[revPBE] hexagonal Laves phase LaOs2: spin moment of Os = 0.00 μB